* Rb₂VF₂Cl₄ in C2/m: hybrid DFT (HSE06) shortest interatomic distance 1.767 Å
* LiCd₂AlSe₄ in I4̄, substitutional zinc impurity at the aluminum site (ZnAl), 1 in 5: DFT-PBEsol substitution energy 1.98 eV